Simulation summary

r²SCAN+rVV10 gives antipolar orthorhombic (Pbca) ZrO2 with La on 6.25% of the cation sites, Ti on 3.12% of the cation sites and compensating vacancies on 1.56% of the O sites (stress-free, one quasi-random Zr29La2TiO63 cell) an average Bader charge of La of 2.14 e, an average Bader charge of Zr of 2.68 e, an average Bader charge of Ti of 2.35 e and an average Bader charge of O of -1.34 e.
r²SCAN+rVV10 predicts that polar o-ZrO2 with 6.25% of the cations replaced by La and 1.56% of the O sites left vacant as compensation ((111) film at -1% biaxial strain, one quasi-random Zr30La2O63 cell) has an average Bader charge of La of 2.14 e, an average Bader charge of Zr of 2.68 e and an average Bader charge of O of -1.34 e.
r²SCAN+rVV10 gives monoclinic (P21/c) HfO2 with La on 6.25% of the cation sites, Al on 6.25% of the cation sites and compensating vacancies on 3.12% of the O sites (stress-free, one quasi-random Hf28La2Al2O62 cell) an average Bader charge of La of 2.14 e, an average Bader charge of Hf of 2.71 e, an average Bader charge of Al of 2.59 e and an average Bader charge of O of -1.38 e.
r²SCAN+rVV10 predicts that monoclinic (P21/c) HfO2 with La on 6.25% of the cation sites and Nb on 6.25% of the cation sites (clamped to the polar phase's (001) plane at +2% biaxial strain, in its own lowest orientation, one quasi-random Hf28La2Nb2O64 cell) has an average Bader charge of La of 2.14 e, an average Bader charge of Hf of 2.72 e, an average Bader charge of Nb of 2.88 e and an average Bader charge of O of -1.35 e.